tetragonal TiIr [P4/mmm, #123] by HSE06 (remark: doubtful: it includes the strain energy of another functional's geometry) → formation energy per atom -1.0 eV/atom
Cs3RbSn4Bi2Sb2 [Cm], 1 + 1 superlattice by r2SCAN → formation energy per atom -0.4 eV/atom
HfTiFe8Zn2 [P-4m2], 2 + 2 superlattice by PBEsol (remark: doubtful) → formation energy per atom -0.2 eV/atom
orthorhombic HfZrTiAlN [Pmma, #51], (2,2) superlattice by PBEsol → formation energy per atom -1.0 eV/atom
hexagonal MoNi3 [P63/mmc, #194] by HSE06 (remark: doubtful: it includes the strain energy of another functional's geometry) → formation energy per atom 0.1 eV/atom
orthorhombic Ru2CuAl3 [Cmmm, #65] by rMS-RPBEl (remark: doubtful: it includes the strain energy of another functional's geometry) → formation energy per atom -0.6 eV/atom
orthorhombic HfZrFeNi [Amm2, #38] by RPA@r2SCAN → formation energy per atom -0.2 eV/atom
Ti3Te2Se [R32] by optB88-vdW (remark: doubtful: it includes the strain energy of another functional's geometry) → formation energy per atom -0.7 eV/atom
PbSnSe2, sheet by r2SCAN+rVV10 → formation energy per atom -0.3 eV/atom
TiHfCN [C2/m] by r2SCAN → formation energy per atom -1.5 eV/atom
cubic potassium cadmium fluoride [Pm-3m, #221] by PBEsol → formation energy per atom -2.4 eV/atom
BaGa3Al [I4mm] by MACE-MPA-0 (machine-learned potential) → formation energy per atom -0.4 eV/atom
hexagonal Nb2Ta2AlGa [P-6m2, #187], (1,1) superlattice by SevenNet-0 (machine-learned potential) → formation energy per atom -0.2 eV/atom
orthorhombic ZnCdAs4 [P2221, #17], (2,2) superlattice by optB88-vdW → formation energy per atom -0.1 eV/atom
tetragonal CaO2 (calcium peroxide) [I4/mmm, #139] by HSE06 (remark: doubtful: two programs disagree under PBEsol) → formation energy per atom -1.9 eV/atom [measured: formation enthalpy -157.5 kcal/mol]
tetragonal CsNaZn2As2 [P4mm, #99] by r2SCAN → formation energy per atom -0.5 eV/atom
orthorhombic Ba4Hg3Ga [Pmm2, #25] by r2SCAN+D3(BJ)-ATM → formation energy per atom -0.5 eV/atom
delafossite CuGaO2 [R-3m] by SevenNet-l3i5 (machine-learned potential) → formation energy per atom -1.3 eV/atom
monoclinic Cd2ZnHgS4 [Pm, #6], (1,1) superlattice by LDA (remark: doubtful: it includes the strain energy of another functional's geometry) → formation energy per atom -0.6 eV/atom
cubic lanthanum aluminate by vdW-DF2 (remark: doubtful: it includes the strain energy of another functional's geometry) → formation energy per atom -3.6 eV/atom [measured: LaAlO3 (perovskite, R-3c): formation enthalpy -1801.6 kJ/mol (298 K)]
orthorhombic HfNbSi [Ima2, #46] by r2SCAN+SOC (remark: doubtful: it includes the strain energy of another functional's geometry) → formation energy per atom -0.7 eV/atom
MoWB [P4/mbm], 1 + 1 superlattice by PBEsol → formation energy per atom -0.3 eV/atom
orthorhombic TaMoIrRh [Pmmm, #47] by PBEsol → formation energy per atom -0.4 eV/atom
monoclinic CuAgIn2Te4 [Pm, #6], (1,1) superlattice by HSE06 → formation energy per atom -0.4 eV/atom
rhombohedral Eu2Ir3Pt [R-3m, #166] by SevenNet-0 (machine-learned potential) → formation energy per atom -0.6 eV/atom
tetragonal BaSrCd2Sb4 [P4/nmm, #129], (2,2) superlattice by SG4 → formation energy per atom -0.6 eV/atom
monoclinic BaCaZrPbO6 [C2/m, #12], (2,2) superlattice by HSE06 → formation energy per atom -2.6 eV/atom
tetragonal Re2S2TeSe [P-4m2, #115], (2,2) superlattice by PET-MAD-S 1.6 (machine-learned potential) → formation energy per atom -0.5 eV/atom
AgCuAuBr4 [I-4] by WC → formation energy per atom -0.3 eV/atom
tetragonal Al6BiSbTe4 [P4/mmm, #123], (1,1) superlattice by BEEF-vdW (remark: doubtful: it includes the strain energy of another functional's geometry) → formation energy per atom -0.1 eV/atom
Mg4Co2Zn3Cd3 [R-3m], 1 + 1 superlattice by optPBE-vdW (remark: doubtful: it includes the strain energy of another functional's geometry) → formation energy per atom 0.0 eV/atom
rhombohedral Er2BiSe [R-3m, #166] by PBEsol → formation energy per atom -1.4 eV/atom